r²SCAN run on ordered Zr2Al0.25In0.75 (Imm2) finished: average distance between Al and its 11 nearest neighbours = 3.083 Å
r²SCAN run on FeAl2Cd4 (C2/m) finished: average distance between Al and its 11 nearest neighbours = 2.954 Å, average distance between Cd and its 11 nearest neighbours = 3.013 Å
r²SCAN run on ordered Zr2Al0.75In0.25 (Imm2) finished: average distance between Al and its 11 nearest neighbours = 3.064 Å